Substitutional beryllium on the silicon site (Be$_\text{Si}$) in zinc-blende Ge$_{0.5}$Si$_{0.5}$ was studied in DD-RSH-CAM, where its shortest Be–Ge bond length, q = -1 equals 2.23 Å and its off-center displacement of Be (charge state -1) equals 0.05 Å.